Simulation summary

| compound | case | theory | remark | result |
|---|---|---|---|---|
| gas-phase reaction CH3C(CH2)OH → CH3CCH + H2O | - | CCSD(T)//PBE0-D3(BJ) | the same calculation in ωB97M-V missed its lab check on main-group barriers | ΔH‡ at 298 K for one step 331.4 kJ/mol |
| gas-phase reaction Si(CH3)3(N(CH3)2) + SiH3NHSiH3 → Si(CH3)3(N(SiH3)2) + HN(CH3)2 | second reactant: a molecular model of an imide bridge; surface modeled: silicon nitride | PW6B95-D3(BJ)//ωB97X-D3(BJ) | not checked against measurements | singlet TS enthalpy relative to isolated reactants (T = 298 K) 95.1 kJ/mol |
| the gas-phase reaction MoI3 + NH3 → MoI2(NH2) + HI | - | CCSD(T)//PBE0-D3(BJ) | not checked against measurements; the barrier from the reactants' complex may be much higher | Δ‡H (one step, 298 K, from separated reactants) 73.4 kJ/mol |
| gas-phase reaction TiEt4 + H2O → TiEt3(OH) + C2H6 | - | PBE0-D3(BJ) | not checked against measurements; the barrier from the reactants' complex may be much higher | Δ‡H (one step, 298 K, from separated reactants) 3.6 kJ/mol; Eyring activation entropy of one step at 298 K and 1 bar, with separated reactants as reference -184 J/(mol K) |
| gas-phase protolysis Rh(CH2CHCHCH2)Cp + HCOOH → Rh(CH2CHCHCH2)(HCOO) + CpH | - | PW6B95-D3(BJ)//ωB97X-D3(BJ) | the same calculation in ωB97M-V missed its lab check on activation energies | singlet TS enthalpy relative to isolated reactants (T = 298 K) 118.2 kJ/mol |
| gas-phase ligand-exchange reaction Co(CH2CHCH2)(CO)3 + SiH3N(CH3)2 → Co(N(CH3)2)(CO)3 + SiH3CH2CHCH2 | - | r²SCAN-D4//ωB97X-D3(BJ) | not checked against measurements | transition-state enthalpy relative to the separated reactants at 298 K for the triplet pathway 242.9 kJ/mol |
| gas-phase reaction AsH2(nPr) → AsH3 + propene | - | PBE0-D3(BJ) | not checked against measurements | enthalpy of activation, ΔH‡, at T = 298 K for one step 252.6 kJ/mol; Δ‡S (one step, 298 K, 1 bar) 3 J/(mol K) |
| gas-phase formation of MoH(O)2I and SiH3SiH2I from MoO2I2 and Si2H6 via ligand exchange | - | PBE0-D3(BJ)//ωB97X-D3(BJ) | not checked against measurements | singlet TS enthalpy relative to isolated reactants (T = 298 K) 97.6 kJ/mol |
| gas-phase reaction SbH3 + HF → SbH2F + H2 | - | ωB97M(2)//PBE0-D3(BJ) | not checked against measurements; the barrier from the reactants' complex may be much higher | Δ‡H (one step, 298 K, from separated reactants) 150.5 kJ/mol |
| gas-phase oxidative addition CoCp(CO) + CH3OH → CoH(CH3O)Cp(CO) | - | PBE0-D3(BJ)//ωB97X-D3(BJ) | the same calculation in ωB97M-V missed its lab check on activation energies | transition-state enthalpy relative to the separated reactants at 298 K for the triplet pathway 134.0 kJ/mol |
| gas-phase reaction AlMe2(iBu) → AlHMe2 + Me2C=CH2 | - | ωB97M(2)//PBE0-D3(BJ) | the same calculation in ωB97M-V missed its lab check | enthalpy of activation, ΔH‡, at T = 298 K for one step 108.8 kJ/mol |
| reaction of WOF4 with N2H4 to form WO(NH2NH)F3 and HF in the gas phase | - | PW6B95-D3(BJ)//ωB97X-D3(BJ) | the same calculation in ωB97M-V missed its lab check on activation energies; the saddle lies below the separated products | singlet TS enthalpy relative to isolated reactants (T = 298 K) 1.2 kJ/mol |
| gas-phase reaction WEt6 + H2O → WEt5(OH) + C2H6 | - | ωB97M(2)//PBE0-D3(BJ) | not checked against measurements; the barrier from the reactants' complex may be much higher | Δ‡H (one step, 298 K, from separated reactants) 61.2 kJ/mol |
| gas-phase reaction AsH2(iBu) → AsH3 + Me2C=CH2 | - | ωB97M(2)//PBE0-D3(BJ) | not checked against measurements | enthalpy of activation, ΔH‡, at T = 298 K for one step 269.0 kJ/mol |
| the gas-phase reaction GeMe3(OiPr) → GeHMe3 + Me2CO | - | r²SCAN-D4//PBE0-D3(BJ) | not checked against measurements | enthalpy of activation, ΔH‡, at T = 298 K for one step 231.5 kJ/mol |
| gas-phase reaction AlH2(Me-amd) → AlH(CH3NC(CH2)NCH3) + H2 | Me-amd: N,N'-dimethylacetamidinate | r²SCAN-D4//PBE0-D3(BJ) | the same calculation in ωB97M-V missed its lab check on main-group barriers | ΔH‡ at 298 K for one step 193.9 kJ/mol |
| gas-phase formation of AlH(CH3)Cl and BCl2CH3 from AlH(CH3)2 and BCl3 via ligand exchange | - | r²SCAN-D4//ωB97X-D3(BJ) | not checked against measurements | singlet TS enthalpy relative to isolated reactants (T = 298 K) -3.0 kJ/mol |
| homogeneous gas reaction of MoO2I2 with CO yielding MoOI2 and CO2 by transfer of an oxygen atom | - | PW6B95-D3(BJ)//ωB97X-D3(BJ) | the same calculation in ωB97M-V missed its lab check on activation energies | singlet TS enthalpy relative to isolated reactants (T = 298 K) 107.8 kJ/mol |
| the gas-phase reaction BCl3 + H2S → BCl2(SH) + HCl | - | PBE0-D3(BJ) | not checked against measurements; the barrier from the reactants' complex may be much higher | Δ‡H (one step, 298 K, from separated reactants) 66.1 kJ/mol; Eyring activation entropy of one step at 298 K and 1 bar, with separated reactants as reference -141 J/(mol K) |
| the gas-phase reaction Ru(EtCp)Et(CO)2 → Ru(EtCp)H(CO)2 + C2H4 | - | CCSD(T)//PBE0-D3(BJ) | not checked against measurements | enthalpy of activation, ΔH‡, at T = 298 K for one step 196.4 kJ/mol |
| gas-phase reaction MoI4 + H2 → MoHI3 + HI | - | PBE0-D3(BJ) | not checked against measurements; the saddle lies below the separated products; oxidative addition wasn't searched | Δ‡H (one step, 298 K, from separated reactants) 116.4 kJ/mol; Eyring activation entropy of one step at 298 K and 1 bar, with separated reactants as reference -98 J/(mol K) |
| homogeneous gas-phase silylation step Al(CH3)3 + Si2H6 → Al(SiH3)(CH3)2 + SiH3CH3 | - | PBE0-D3(BJ)//ωB97X-D3(BJ) | not checked against measurements | singlet TS enthalpy relative to isolated reactants (T = 298 K) 106.2 kJ/mol |
| gas-phase reaction Mo(cyclo[CH2CHCHCHCHCHCH])(CO)2 + SiF(OH)(OSiH3)2 → MoH(cyclo[CH2CHCHCHCHCHCH])(OSiF(OSiH3)2)(CO)2 | second reactant: a molecular model of a silanol beside a fluoride; surface modeled: silica | PW6B95-D3(BJ)//ωB97X-D3(BJ) | not checked against measurements | singlet TS enthalpy relative to isolated reactants (T = 298 K) -14.3 kJ/mol |
| gas-phase reaction Sc(Me-amd)3 → Sc(CH3NC(CH2)NCH3)(Me-amd) + HMe-amd | HMe-amd: N,N'-dimethylacetamidine, Me-amd: N,N'-dimethylacetamidinate | ωB97M(2)//PBE0-D3(BJ) | the same calculation in ωB97M-V missed its lab check on main-group barriers; the saddle lies below the separated products | ΔH‡ at 298 K for one step 172.9 kJ/mol |
| vapor-phase conversion of RuCl4 and SiH3 into RuCl3 and SiH3Cl by an abstraction mechanism | - | ωB97M-V//ωB97X-D3(BJ) | this method missed its lab check on activation energies; a ground state's spin is unsure | doublet TS enthalpy relative to isolated reactants (T = 298 K) -0.3 kJ/mol |
| gas-phase reaction SnMe3(NHiPr) → SnMe3(NH2) + propene | - | CCSD(T)//PBE0-D3(BJ) | not checked against measurements | enthalpy of activation, ΔH‡, at T = 298 K for one step 265.2 kJ/mol |
| the gas-phase reaction SnH3(CF3) → SnH2 + CHF3 | - | ωB97M(2)//PBE0-D3(BJ) | not checked against measurements | enthalpy of activation, ΔH‡, at T = 298 K for one step 240.2 kJ/mol |
| gas-phase reaction HCl + SiF(OSiH3)3 → HF + SiCl(OSiH3)3 | second reactant: a molecular model of a fluoride; surface modeled: silica | PBE0-D3(BJ)//ωB97X-D3(BJ) | not checked against measurements | singlet TS enthalpy relative to isolated reactants (T = 298 K) 150.1 kJ/mol |
| gas-phase reaction MoCl5 + cyclo[NHSiH2NHSiH2] → Mo(cyclo[NSiH2NHSiH2])Cl4 + HCl | second reactant: a molecular model of a silazane ring of two Si; surface modeled: silicon nitride | ωB97M-V//ωB97X-D3(BJ) | not checked against measurements; a structure keeps a stray imaginary mode | doublet TS enthalpy relative to isolated reactants (T = 298 K) -9.3 kJ/mol |
| gas-phase formation of IrH(CO)3 and BH2CH2CHCH2 from Ir(CH2CHCH2)(CO)3 and BH3 via ligand exchange | - | PW6B95-D3(BJ)//ωB97X-D3(BJ) | not checked against measurements; a lower saddle may exist | singlet TS enthalpy relative to isolated reactants (T = 298 K) 26.5 kJ/mol |
| gas-phase reaction GaH2(NEt2) → GaH3 + EtN=CHMe | - | r²SCAN-D4//PBE0-D3(BJ) | not checked against measurements; the saddle lies below the separated products | enthalpy of activation, ΔH‡, at T = 298 K for one step 122.2 kJ/mol |
| the gas-phase reaction GaMe2(OtBu) → GaMe2(OH) + Me2C=CH2 | - | ωB97M(2)//PBE0-D3(BJ) | not checked against measurements | enthalpy of activation, ΔH‡, at T = 298 K for one step 251.4 kJ/mol |